Computed values

transition-state theory on ωB97M-V//r2SCAN+rVV10 run on amorphous Si₃N₄ with 4.3 NH₂ and 4.3 NH per 100 Å² of surface, reaction N-H* + Ru(C6H6)(chd) → N-Ru(chd)(C6H6·H)* (Ru(C6H6)(chd) = (benzene)(1,3-cyclohexadiene)ruthenium), at a gas pressure of 10 Pa, in a 1.16 nm² simulation cell (remark: r2SCAN+rVV10 missed its lab check on sticking probabilities; a lower path may exist; its edge-sharing tetrahedra may be unusually reactive; one patch of a glass that a learned potential made; the slab has a lower form; with estimated vibrations) finished: log10 of the first-order rate constant for reaction of the adsorbed species, in s⁻¹, at 250 °C = -7.8
transition-state theory on HSE06-D3(BJ)//r2SCAN+rVV10 run on a-Ta₂O₅ (4.7 OH/nm²), reaction [C2H3O2]* + Ru(tmm)(CO)3 → [C2H3O2]Ru(tmm)(CO)2* + CO (Ru(tmm)(CO)3 = tricarbonyl(trimethylenemethane)ruthenium) at a full inhibitor layer of acetic acid (bound by AcOH + OH* → C2H3O2* + H2O; 3.9 per nm²), at a gas pressure of 10 Pa, in a 1.27 nm² simulation cell (remark: not checked against measurements; from a constrained structure, not a true saddle; one patch of a glass that a learned potential made; the slab has a lower form; with estimated vibrations) finished: log10 of the first-order rate constant for reaction of the adsorbed species, in s⁻¹, at 250 °C = -5.9
transition-state theory on rev-vdW-DF2//r2SCAN+rVV10 run on bare W(110) surface, reaction Hf(NMe2)4 → Hf(NMe2)3* + NMe2* (Hf(NMe2)4 = tetrakis(dimethylamido)hafnium) at a full inhibitor layer of 1-hexyne (bound by BuCCH → C6H9* + ½ H2; 5.4 per nm²), at a gas pressure of 10 Pa, in a 1.48 nm² simulation cell (remark: not checked against measurements; from a constrained structure, not a true saddle; with estimated vibrations) finished: log10 of the first-order rate constant for reaction of the adsorbed species, in s⁻¹, at 250 °C = -52.5
transition-state theory on rev-vdW-DF2//r2SCAN+rVV10 run on a-Al₂O₃ (7.2 OH/nm²), reaction Si2H6 → SiH2(SiH3)* + H*, at a gas pressure of 10 Pa, in a 1.11 nm² simulation cell (remark: this method missed its lab check on sticking probabilities; a lower path may exist; includes a surface proton's move; one patch of a glass that a learned potential made; the saddle may be that of another motion; the slab has a lower form; with estimated vibrations) finished: log10 of the first-order rate constant for reaction of the adsorbed species, in s⁻¹, at 250 °C = -1.1
transition-state theory on HSE06-D3(BJ)//r2SCAN+rVV10 run on a-HfO₂ (6.7 OH/nm²), reaction HfI4 → HfI3* + I*, at a gas pressure of 10 Pa, in a 1.19 nm² simulation cell (remark: r2SCAN+rVV10 missed its lab check on sticking probabilities; one patch of a glass that a learned potential made) finished: log10 of the first-order rate constant for reaction of the adsorbed species, in s⁻¹, at 250 °C = 5.7
transition-state theory on optB88-vdW//r2SCAN+rVV10 run on clean TiN(100), reaction [CH3O]* + HfCl4 → Cl* + [CH3O]HfCl3 at a full inhibitor layer of trimethoxy(propyl)silane (bound by Si(nPr)(OMe)3 → SiC5H13O2* + CH3O*; 1.7 per nm²), at a gas pressure of 10 Pa, in a 1.78 nm² simulation cell (remark: not checked against measurements; from a constrained structure, not a true saddle; its electronic state is in doubt; the top may be a constrained point on the way into the layer; with estimated vibrations) finished: log10 of the first-order rate constant for reaction of the adsorbed species, in s⁻¹, at 250 °C = 9.8
transition-state theory on ωB97M-V//r2SCAN+rVV10 run on amorphous SiO2 with 4.1 OH per nm², reaction [C6H4N3]* + MoO2Cl2 → Cl* + [C6H4N3]MoO2Cl at a full inhibitor layer of benzotriazole (bound by benzotriazole + OH* → C6H4N3* + H2O; 2.1 per nm²), less one molecule per cell,, 1.45 nm² cell, gas at 10 Pa (remark: not checked against measurements; an unconfirmed saddle; one patch of a glass that a learned potential made; the reference layer relaxed to a lower form; the slab has a lower form; with estimated vibrations) finished: log10 of the first-order rate constant for reaction of the adsorbed species, in s⁻¹, at 400 °C = 1.3
transition-state theory on rev-vdW-DF2//r2SCAN+rVV10 run on a-TiO₂ (4.1 OH/nm²), reaction [C2H5O]* + Ru(EtCp)2 → EtCp* + [C2H5O]Ru(EtCp) (Ru(EtCp)2 = bis(ethylcyclopentadienyl)ruthenium) at a full inhibitor layer of ethanol (bound by EtOH + OH* → C2H5O* + H2O; 4.1 per nm²), less one molecule per cell,, at a gas pressure of 10 Pa, in a 1.46 nm² simulation cell (remark: not checked against measurements; from a constrained structure, not a true saddle; one patch of a glass that a learned potential made; the constraint may raise the top; the products lie above the transition state; with estimated vibrations) finished: log10 of the first-order rate constant for reaction of the adsorbed species, in s⁻¹, at 250 °C = -12.6
transition-state theory on rev-vdW-DF2//r2SCAN+rVV10 run on bare Pt(111) surface, reaction Mo(MeCp)(CO)2(NO) → C8H6MoNO3* + H* (by C-H scission; Mo(MeCp)(CO)2(NO) = dicarbonyl(methylcyclopentadienyl)(nitrosyl)molybdenum), at a gas pressure of 10 Pa, in a 1.07 nm² simulation cell (remark: this method missed its lab check on sticking probabilities; its electronic state is in doubt; with estimated vibrations) finished: log10 of the first-order rate constant for reaction of the adsorbed species, in s⁻¹, at 250 °C = 5.1
transition-state theory on optB88-vdW//r2SCAN+rVV10 run on bare Ru(0001) surface, reaction MoCl5 → MoCl4* + Cl* at a full inhibitor layer of butanal (bound by butanal → C4H7O* + ½ H2; 3.8 per nm²), at a gas pressure of 10 Pa, in a 1.57 nm² simulation cell (remark: not checked against measurements; a higher saddle may lie on the way; from a constrained structure, not a true saddle; the adsorbed precursor is ionized, so this holds only at about one per cell; the inhibitors move aside, over an unknown barrier; the top may be a constrained point on the way into the layer; with estimated vibrations) finished: log10 of the first-order rate constant for reaction of the adsorbed species, in s⁻¹, at 400 °C = 10.9
transition-state theory on rev-vdW-DF2//r2SCAN+rVV10 run on (0001) face of 4H-SiC with a single hydrogen atom on every outermost silicon, reaction Si-H* + HfCl4 → Si-HfCl3* + HCl, at a gas pressure of 10 Pa, in a 0.98 nm² simulation cell (remark: this method missed its lab check on sticking probabilities; on the hexagonally stacked one of this polytype's two terraces; with estimated vibrations) finished: log10 of the first-order rate constant for reaction of the adsorbed species, in s⁻¹, at 250 °C = -14.2
transition-state theory on optB88-vdW//r2SCAN+rVV10 run on bare Co(0001) surface, reaction [C2H5O]* + Ru(EtCp)2 → EtCp* + [C2H5O]Ru(EtCp) (Ru(EtCp)2 = bis(ethylcyclopentadienyl)ruthenium) at a full inhibitor layer of ethanol (bound by EtOH → C2H5O* + ½ H2; 5.4 per nm²), at a gas pressure of 10 Pa, in a 1.47 nm² simulation cell (remark: not checked against measurements; a higher saddle may lie on the way; an inhibitor lifts off the surface, over an unknown barrier; an unconfirmed saddle; with estimated vibrations) finished: log10 of the first-order rate constant for reaction of the adsorbed species, in s⁻¹, at 250 °C = -17.5